Computed values

Compound, System, Method, Remark, Desorption energy [eV]
otherwise H-terminated 4H-SiC(0001) with bilayer steps, "reaction SiH3* → SiH3(g) (desorption of a radical) at a surface C atom at a step's edge, a neighbouring C bears H, 2.62 nm² cell", ωB97M-V//r²SCAN+rVV10, not checked against measurements, 3.79